First-principles data

[r2SCAN meta-GGA] Mg2CoIrGe2 (Ibam): total DOS at the Fermi energy calculated with SOC = 0.44 per eV per atom